DFT results

monoclinic indium gallium zinc oxide (InGaZnO₄) in P2/m, Sn_Ga-Oᵢ complex, ordered rows of Ga and Zn, defect charge -1, Cs point symmetry; r2SCAN (remark: further local modes may be missing); average distance between the defect O atom and 2 neighboring Zn atoms: 1.864 Å; total magnetic moment (spin contribution): 0 μB